Computed values

CdInAsS (Pmn21) / r2SCAN / mass per unit volume: 5.16 g/cc / energy relative to the most stable decomposition products: 19 meV per atom / cohesive energy E_c: 2.90 eV/atom
ScAuGe (P63mc) / r2SCAN+rVV10 / mass per unit volume: 9.45 g/cc / energy relative to the most stable decomposition products: -52 meV per atom / cohesive energy E_c: 4.82 eV/atom
LaPtAu2 (C2/c) / r2SCAN+rVV10 / mass per unit volume: 14.20 g/cc / energy relative to the most stable decomposition products: 29 meV per atom / cohesive energy E_c: 5.32 eV/atom / electronic DOS g(E_F): 0.34 per eV per atom
Zn16AuSi15O48 (P1) / r2SCAN / mass per unit volume: 4.51 g/cc / energy relative to the most stable decomposition products: 68 meV per atom / cohesive energy E_c: 5.23 eV/atom
Ag2GeSeS2 (Cmc21) / r2SCAN / mass per unit volume: 5.07 g/cc / energy relative to the most stable decomposition products: 7 meV per atom / cohesive energy E_c: 3.28 eV/atom
ordered Hg0.5Zn0.5Te (I-42d) / r2SCAN+rVV10 / mass per unit volume: 6.94 g/cc / energy relative to the most stable decomposition products: 3 meV per atom / cohesive energy E_c: 2.20 eV/atom
Hf3Se2 (P63/mmc) / r2SCAN+D4 / mass per unit volume: 11.44 g/cc / energy relative to the most stable decomposition products: -1 meV per atom / electronic DOS g(E_F): 0.21 per eV per atom
Mg3TiNi2 (Fd-3m) / r2SCAN / mass per unit volume: 4.09 g/cc / energy relative to the most stable decomposition products: -27 meV per atom / cohesive energy E_c: 3.44 eV/atom / electronic DOS g(E_F): 0.43 per eV per atom
BaAuSn3 (I4mm) / r2SCAN / mass per unit volume: 8.02 g/cc / energy relative to the most stable decomposition products: -18 meV per atom / cohesive energy E_c: 3.61 eV/atom / electronic DOS g(E_F): 0.23 per eV per atom
TmYO2(O2) (Cm) / r2SCAN / mass per unit volume: 7.12 g/cc / energy relative to the most stable decomposition products: 9 meV per atom
Sr3Ga2O6 (R-3) / r2SCAN / mass per unit volume: 4.64 g/cc / energy relative to the most stable decomposition products: 45 meV per atom / cohesive energy E_c: 5.18 eV/atom
Ti3NbC4 (Cmmm) / r2SCAN / mass per unit volume: 5.66 g/cc / energy relative to the most stable decomposition products: 1 meV per atom / cohesive energy E_c: 7.29 eV/atom / electronic DOS g(E_F): 0.23 per eV per atom
AuIrTe4 (P2/m) / r2SCAN+rVV10 / mass per unit volume: 9.37 g/cc / energy relative to the most stable decomposition products: -23 meV per atom / cohesive energy E_c: 3.77 eV/atom / electronic DOS g(E_F): 0.15 per eV per atom
Ta3AlC2 (P63/mmc) / LDA / mass per unit volume: 12.85 g/cc / energy relative to the most stable decomposition products: -14 meV per atom / electronic DOS g(E_F): 0.09 per eV per atom [observed: density 12.2 g/cm³ (theoretical density from lattice parameters)]
Na2CdSnS4 (I-4) / r2SCAN / mass per unit volume: 3.15 g/cc / energy relative to the most stable decomposition products: 27 meV per atom / cohesive energy E_c: 3.24 eV/atom
Ca2Zn5Si (Cmcm) / r2SCAN / mass per unit volume: 4.76 g/cc / energy relative to the most stable decomposition products: 43 meV per atom / cohesive energy E_c: 2.35 eV/atom / electronic DOS g(E_F): 0.52 per eV per atom